| compound | case | method | shortest gadolinium bond at the most stable domain-wall position [angstrom] | Bader atomic charge of Gd in the minimum-energy configuration at the domain wall [e] | d<sub>min</sub>(Gd) in the preferred domain [angstrom] | AIM charge of Gd (Bader partitioning) in the domain of lowest energy [e] |
|---|---|---|---|---|---|---|
| Gd dopant on the Hf site at the 180° (100) domain wall in orthorhombic Pca2_1 Hf<sub>0.5</sub>Zr<sub>0.5</sub>O<sub>2</sub> | with the tetragonal pattern kept and the polar layers in register, cations ordered in planes that alternate along c, charge -1, defect at (0, 0, 0) of the non-polar parent's cell, one defect per 51 Å² of wall | r2SCAN+rVV10 | 2.19 | 2.21 | 2.17 | 2.20 |